DFT results

A neutral silver vacancy defect in ScAgZn2 in Fm-3m (supercell size: 32 atoms) was studied in AM05, where its average DOS within approximately ±0.4 eV of the Fermi level equals 0.442 states/eV per atom.
Within DFT-r2SCAN, a zinc dopant on a silicon site in CaRh2GaSi in I4mm (site fraction 1/5) is found to have an average DOS within approximately ±0.4 eV of the Fermi level of 0.383 states/eV per atom.
Within DFT-r2SCAN, an iridium substitutional in silicon-I (site fraction 1/54) is found to have an a-axis lattice constant of 5.441 Å, an average of the 4 shortest interatomic distances from the doping site of 2.316 Å and a relative variation of the volume per atom of -0.240 %.
BaCaZnP2 in Cmc2_1 was studied in r2SCAN+rVV10, where its formation energy from the elements equals -1.2 eV/atom.